HSE06 predicts that ordered MgS₀.₂₅Te₀.₇₅ in #160 has a me* of 0.24 mₑ.

OFR2 predicts that quaternary Heusler MnFeCoGa in #216 (+1.5% biaxial strain parallel to (001), zero out-of-plane strain) has a density of electronic states g(E) within roughly 0.2 eV on either side of the Fermi level of 1.245 states/eV per atom, an average Fermi velocity of 1.684 10⁵ m/s, a spin polarisation in the vicinity of the Fermi level of -30.15 % and a maximum local spin moment of 2.540 μB.

OFR2 gives ε-dititanium nitride (-4.5% [001] uniaxial strain, lateral dimensions fixed) a density of electronic states g(E) within roughly 0.2 eV on either side of the Fermi level of 0.451 states/eV per atom, an energy relative to the unstrained structure of 38.99 meV/atom and a tension-positive uniaxial stress of -23.96 GPa.

r²SCAN predicts that Cd₅Zn₂Se₂Te₅ in #160 has a V/N of 31.5 Å^3/atom.

r²SCAN+D3(BJ) gives SiI₃F in #62 (under 4.5 GPa pressure) a unit-cell parameter a of 8.515 angstrom, a unit-cell parameter b of 10.41 angstrom, a c of 6.601 angstrom, a D_calc of 4.858 g cm⁻³, an average nearest-neighbor distance ⟨dNN⟩ of 2.071 angstrom and an average Si-site bond length (first coordination sphere) of 1.587 angstrom.

MACE-MPA-0 (machine-learned potential) gives Ag₄CuIn in #216 a minimum optical phonon frequency ω_min at the Γ point (imaginary modes negative) of -59.35 cm⁻¹.

r²SCAN gives La₂PdP₂ in #194 (under 1.5 GPa pressure) a unit-cell parameter a of 4.259 angstrom, a c of 14.92 angstrom, a D_calc of 6.321 g cm⁻³, an average nearest-neighbor distance ⟨dNN⟩ of 2.792 angstrom and an average P-site bond length (first coordination sphere) of 2.829 angstrom.

GGA-PBEsol predicts that Al₂Ga₃N₃As₂ in #5 (+3% biaxial strain parallel to (001), zero out-of-plane strain) has a me* of 0.09 mₑ.

MACE-MPA-0 (machine-learned potential) gives K₂MnCl₄Br₂ in #139 (+1.2% [001] uniaxial strain) a V/N of 29.3 Å^3/atom.

r²SCAN predicts that Sr₂GaP₂O₈F₂ in #14 (+1.5% biaxial strain parallel to (001), zero out-of-plane strain) (remark: without LO-TO splitting) has a maximum zone-center phonon frequency (no LO-TO splitting) of 1057 cm⁻¹.

PET-OMAD-S (machine-learned potential) gives Ti₄C₃As in #166 a Hill shear modulus of 89.26 GPa, an E_Hill of 231.2 GPa, a stiffness matrix element C11 of 324.5 GPa, a stiffness matrix element C12 of 125.6 GPa, a stiffness matrix element C13 of 122.8 GPa and a stiffness matrix element C33 of 301.8 GPa.

MS-PBEl gives RuZn in Pm-3m (remark: doubtful) a net spin moment of 0.50 μ_B/atom.

mBJ gives carbon monoxide in #62 (under 0.5 GPa pressure) a theoretical bandgap energy of 7.89 eV.

GGA-PBEsol predicts that SrB₂MnO₆ in #148 (parallel spin configuration) has a V/N of 10.8 Å^3/atom.

rigid-ion Morse (force field) predicts that distrontium stannate in #138 ((001) biaxial strain, ε = +1.2%) (remark: doubtful) has an energy relative to the unstrained structure of 2.677 meV/atom and a mean in-plane normal stress in the tension-positive convention of 2.260 GPa.

PET-OMat-S (machine-learned potential) predicts that La₃RuSn in #69 has a Hill shear modulus of 15.16 GPa, an E_Hill of 41.24 GPa, a polycrystalline Poisson's ratio ν (Hill average) of 0.360, an isotropic aggregate VP of 3.062 km s⁻¹, a transverse acoustic velocity vT in polycrystalline form of 1.433 km s⁻¹ and a θD^el of 157.0 K.

v2-sregTM gives Rh₃Zn in #44 (+1.5% biaxial strain parallel to (100), zero out-of-plane strain) a density of electronic states g(E) within roughly 0.2 eV on either side of the Fermi level of 0.762 states/eV per atom and an average Fermi velocity of 3.918 10⁵ m/s.

GGA-PBEsol predicts that Fe2Rh5Pt in I4/mmm has a unit-cell parameter a of 5.323 angstrom, a c of 7.531 angstrom, a D_calc of 12.78 g cm⁻³ and an average nearest-neighbor distance ⟨dNN⟩ of 2.662 angstrom.

r²SCAN gives Ba₂CoNiN₂ in #47 a net spin moment of 0.00 μ_B/atom.

HSE06 gives Na₂MnSnO₄ in #10 (AFM stacking of FM (001) layers) a theoretical bandgap energy of 1.69 eV.

r²SCAN gives Ag₂Bi₂ZrO₄Se₂ in #139 ((001) biaxial strain, ε = +0.75%) a threshold energy for strong absorption (10 per micrometer) of 1.874 eV, a spectral reflectance at 589 nm of 34.21 %, a real refractive index (589 nm) of 3.557, a real refractive index (193 nm) of 1.859 and an imaginary part of the refractive index at 193 nm of 1.886.

LDA predicts that Sc₂Ni₉Ga in #123 ((001) biaxial strain, ε = +2.4%) has a V/N of 11.5 Å^3/atom.

SevenNet-l3i5 (machine-learned potential) gives Ti₂W₂CoAl₇ in #44 a minimum optical phonon frequency ω_min at the Γ point (imaginary modes negative) of 70.84 cm⁻¹.

HISS+SOC predicts that W₅VN₆ in #156 has a V/N of 11.2 Å^3/atom.